Calculated properties

compound & case & theory & bond distance between the nickel centre and the N donor in the ligand ring [angstrom] & shortest nickel–water bond length [angstrom] & Ni–H2O bond length (max) [angstrom] \\
\hline
[Ni(C2H2N3)(H2O)5]⁺ in aqueous solution & octahedral, triplet, ligand bound by 1 ring N; ligand, in any protonation state: 1,2,4-triazole & B3LYP-D4/C-PCM with no outer waters & 2.021 & 2.105 & 2.117 \\